Calculated properties

Q: What does PBEsol give for a neutral Al vacancy in Pd-In-Al compound Pd8InAl2 (P-1, triclinic) (33-atom supercell) (remark: doubtful: the average over energy may be far from the value at the Fermi level itself, and can even change the other way)?
A: The DOS near E_F (about ±0.4 eV) is 0.492 states/eV per atom.

Task: estimate the r2SCAN+rVV10 result for a neutral Se vacancy (site 2 of 3) in TaWSSe3 (P-6m2, hexagonal) (36-atom supercell).
Answer: DOS near E_F (about ±0.4 eV) 0.304 states/eV per atom